First-principles data

AgAl₃Cu₂ (Fmm2, No. 42), (001) biaxial strain, ε = +1.6%
functional: PET-OMat-S (machine-learned potential)
average volume per atom: 15 Å³/atom

S₄VW (P-6m2, No. 187)
functional: PBE+D3(BJ)
net magnetization: 0.1 Bohr magnetons per atom